hexagonal CsMgP (P6_3/mmc, No. 194) by DFT (PBE) -> net moment 0.00 μB per atom
hexagonal K3Mn2Br7 (P6_3, No. 173) by r2SCAN+U+rVV10 -> volume 32.2 Å³ per atom
triclinic Hg5Te2Br12 (P1, No. 1) by r2SCAN+rVV10 -> volume 33.1 Å³ per atom
rhombohedral Li2NiMn3O8 (R-3m, No. 166) by DFT (PBE) -> energy of formation -1.72 eV per atom